DFT results

1. Ru2Al3 (I4/mmm), -1.5% biaxial strain in the (110) plane: revTPSS DOS near EF (about ±0.2 eV) 0.262 states/eV per atom, strain energy per atom 7.985 meV/atom, mean in-plane stress σ∥ (positive = tensile) -6.507 GPa
2. W2Al2S5O3 (P1): HSE06 formation energy per atom -1.19 eV/atom
3. cubic MgSnCu4 (F-43m, No. 216): r2SCAN+SOC DOS near EF (about ±0.2 eV) 0.140 states/eV per atom
4. orthorhombic V3NbC2N2 (Pmm2, No. 25): LAK DOS near EF (about ±0.2 eV) 0.350 states/eV per atom, electron spin polarization in an energy window around EF 2.79 %, maximum spin magnetic moment on a single atom 0.707 Bohr magnetons
5. orthorhombic CdZnHg2STe3 (Amm2, No. 38): r²SCAN unit-cell edge length a 4.442 angstrom, b 8.896 angstrom, c lattice constant 12.58 angstrom, theoretical density 6.639 g cm⁻³, average nearest-neighbor distance 2.614 angstrom, shortest bond length from Te to its first coordination sphere 2.616 angstrom
6. tetragonal Lu2Ga (I4/mmm, No. 139): r²SCAN phonon-limited basal-plane resistivity at 300 K 30.11 μΩ·cm, phonon-limited resistivity along the c axis at 300 K 87.13 μΩ·cm, e-ph coupling constant 0.409, electronic MFP λe (T = 300 K) 4.866 nm
7. Ba4Cu (Pm-3m): PBEsol formation energy per atom 0.05 eV/atom
8. cubic elemental barium (Ba) (Im-3m, No. 229), (001)-plane biaxial strain: -3%: PBEsol ρ(300 K) 33.2 μΩ·cm [lab value: unstrained Ba (Im-3m): resistivity 34 μΩ cm (298 K)]